At the r2SCAN+D3(BJ) level, Ta<sub>4</sub>Hf<sub>4</sub>Se<sub>3</sub>S (I4mm) shows a ρ<sub>calc</sub> of 12.27 g/cm^3, a mean nearest-neighbor separation of 2.693 angstrom, a cell length a of 4.906 angstrom and a mean first-shell distance ⟨R⟩ for the Hf site of 2.963 angstrom.

According to hybrid DFT (HSE06), K2GeBr4 (C2/m) has a ρ<sub>calc</sub> of 3.367 g/cm^3, a mean nearest-neighbor separation of 2.972 angstrom, a cell length a of 13.99 angstrom, a b lattice parameter of 4.240 angstrom, a c lattice constant of 8.911 angstrom and a conventional unit cell angle β of 118.6 degrees.

According to DFT (r2SCAN), CuAg (P6<sub>3</sub>/mmc) has a ρ<sub>calc</sub> of 8.636 g/cm^3, a mean nearest-neighbor separation of 2.495 angstrom, a cell length a of 3.985 angstrom, a c lattice constant of 4.792 angstrom and a mean Ag-site bond distance (CN = 6) of 2.594 angstrom. In the lab, CuAg (amorphous) shows a density of 9.75 g/cm³ (metallic glass).

According to DFT (r2SCAN), K2TlIn3Br6 (C2) has a ρ<sub>calc</sub> of 4.192 g/cm^3, a mean nearest-neighbor separation of 3.296 angstrom, a cell length a of 8.107 angstrom, a b lattice parameter of 14.14 angstrom, a c lattice constant of 8.107 angstrom and a conventional unit cell angle β of 109.4 degrees.

At the DFT (r2SCAN) level, Sc6LiCd2Ga3 (Immm) shows a ρ<sub>calc</sub> of 4.956 g/cm^3, a mean nearest-neighbor separation of 2.924 angstrom, a cell length a of 4.815 angstrom, a b lattice parameter of 6.821 angstrom, a c lattice constant of 14.50 angstrom and an average nearest-neighbor distance around Cd (CN = 8) of 2.961 angstrom.

According to DFT (r2SCAN), Sn<sub>2</sub>CdPbSe<sub>4</sub> (P2/m) has a ρ<sub>calc</sub> of 6.766 g/cm^3, a mean nearest-neighbor separation of 2.959 angstrom, a cell length a of 7.304 angstrom, a b lattice parameter of 4.235 angstrom, a c lattice constant of 7.347 angstrom and a conventional unit cell angle β of 109.5 degrees.

According to DFT (r2SCAN), Al<sub>3</sub>In<sub>4</sub>Sb<sub>4</sub>As<sub>3</sub> (R3m) has a ρ<sub>calc</sub> of 4.999 g/cm^3, a mean nearest-neighbor separation of 2.627 angstrom, a cell length a of 4.373 angstrom, a c lattice constant of 75.33 angstrom and a mean In-site bond distance (CN = 4) of 2.745 angstrom.

According to DFT (r2SCAN), YZnCa<sub>2</sub> (P4mm) has a ρ<sub>calc</sub> of 3.075 g/cm^3, a mean nearest-neighbor separation of 3.233 angstrom, a cell length a of 3.652 angstrom, a c lattice constant of 9.492 angstrom and a mean Zn-site bond distance (CN = 12) of 3.296 angstrom.